DFT results

additional platinum atom in the amorphous Ni55W45 matrix, relaxed from the largest voids, mean over sites by RPBE on r2SCAN geometries (remark: not checked against measurements; a learned potential made the glass; other atoms move most in some hops) => saddle-point energy of the lowest-barrier hop relative to bulk Pt 1.47 eV
additional germanium atom in the amorphous Cu50Zr50 matrix, relaxed from the largest voids, mean over sites by RPBE on r2SCAN geometries (remark: not checked against measurements; a learned potential made the glass; other atoms move most in some hops) => saddle-point energy of the lowest-barrier hop relative to bulk Ge -0.17 eV
additional lanthanum atom in the amorphous Ru46W28N26 matrix, relaxed from the largest voids, mean over sites by PBEsol on r2SCAN geometries (remark: the same calculation in r2SCAN missed its lab check; a learned potential made the glass; an estimate, as the glass settled further at some sites; a lower path may be missing; single hops understate the barrier to diffusion) => saddle-point energy of the lowest-barrier hop relative to bulk La 1.29 eV
an extra Mo atom in amorphous Ta50Si20N30, relaxed from the largest voids, mean over sites by r2SCAN (remark: this method missed its lab check; a learned potential made the glass; the glass settled further at some sites; a lower path may be missing; an estimate, as the glass settled further at some sites; single hops understate the barrier to diffusion) => saddle-point energy of the lowest-barrier hop relative to bulk Mo 2.24 eV
an extra Re atom in amorphous W2N, relaxed from the largest voids, mean over sites by PBEsol on r2SCAN geometries (remark: the same calculation in r2SCAN missed its lab check; a learned potential made the glass; an estimate, as the glass settled further at some sites; the glass settled further at some sites; single hops understate the barrier to diffusion) => saddle-point energy of the lowest-barrier hop relative to bulk Re 2.61 eV
additional copper atom in the amorphous Ta4N5 matrix, relaxed from the largest voids, mean over sites by RPBE on r2SCAN geometries (remark: the same calculation in r2SCAN missed its lab check; a learned potential made the glass; the glass settled further at some sites; an estimate, as the glass settled further at some sites; single hops understate the barrier to diffusion) => saddle-point energy of the lowest-barrier hop relative to bulk Cu 2.22 eV